{"compound": "RuCuAl4", "space_group": "No. 166", "system": "neutral Va_Ru, 24-atom supercell, elemental reference states", "method": "PBEsol", "formation energy [eV]": 1.50}
{"compound": "IrCu2Al3", "space_group": "Cmmm", "system": "neutral Al vacancy (8-fold site), 24-atom cell, from the pure elements", "method": "rSCAN", "remark": "doubtful: it includes the strain energy of another functional's geometry", "formation energy [eV]": 1.35}
{"compound": "Bi3SbS3Te3", "system": "neutral Va_S (next to 5 Bi and 1 Sb) in a sheet, 20-atom supercell, elemental reference states", "method": "PET-OMat-S (machine-learned potential)", "formation energy [eV]": 1.83}
{"compound": "Ta6CN2", "space_group": "No. 162", "system": "neutral Va_Ta, 27-atom supercell, elemental reference states", "method": "r²SCAN", "remark": "doubtful: it includes the strain energy of another functional's geometry", "formation energy [eV]": 3.44}
{"compound": "TaC", "space_group": "P63mc", "system": "neutral Ta interstitial, 32-atom cell, Ta-rich", "method": "LDA", "remark": "doubtful: it includes the strain energy of another functional's geometry", "formation energy [eV]": 2.40}
{"compound": "Al6N5P", "space_group": "No. 156", "system": "neutral Va_N (site 1 of 5), 36-atom supercell, elemental reference states", "method": "PBEsol", "formation energy [eV]": 5.33}
{"compound": "IrAgCuAl9", "space_group": "No. 99", "system": "neutral C_i, 24-atom supercell, elemental reference states", "method": "PBE", "remark": "doubtful: it includes the strain energy of another functional's geometry", "formation energy [eV]": 1.06}
{"compound": "ScAl5N6", "space_group": "No. 146", "system": "neutral Va_N (site 1 of 4), 24-atom supercell, elemental reference states", "method": "PET-OMat-S (machine-learned potential)", "formation energy [eV]": 4.59}
{"compound": "Al4AsP3", "space_group": "P-43m", "system": "neutral As interstitial, 32-atom cell, from the pure elements", "method": "LDA", "remark": "doubtful: it includes the strain energy of another functional's geometry", "formation energy [eV]": 3.41}
{"compound": "Mo2S3Te", "space_group": "No. 156", "system": "neutral Va_Mo (next to 3 S and 3 Te), 24-atom supercell, elemental reference states", "method": "rev-vdW-DF2", "formation energy [eV]": 3.75}
{"compound": "NbWSe3Te", "space_group": "P3m1", "system": "neutral W vacancy, 24-atom cell, from the pure elements", "method": "rev-vdW-DF2", "remark": "doubtful: it includes the strain energy of another functional's geometry", "formation energy [eV]": 4.17}
{"compound": "zinc-blende AlAs", "space_group": "F-43m", "system": "neutral Al interstitial, 32-atom cell, As-rich", "method": "PBEsol+D3(BJ)", "remark": "doubtful: it includes the strain energy of another functional's geometry", "formation energy [eV]": 4.18}